Calculated properties

low-density amorphous InGaZnO₄ (5.53 g/cm³), O atom (bonded to 2 In and 1 Zn; 3.75 Å from the defect) at interstitial H (charge -1; as a hydroxyl; nearest metals In at 2.5 Å, Ga at 2.5 Å, Ga at 2.6 Å, Zn at 2.6 Å and In at 3.1 Å)
functional: HSE06 on r2SCAN geometries
remark: such values missed their lab check; a learned potential made the glass; metals trap two of the electrons, and in HSE06 such forms are almost never as stable as charge +1; includes a lasting rearrangement of the glass
¹⁷O NMR quadrupolar coupling parameter C_Q: 5.42 MHz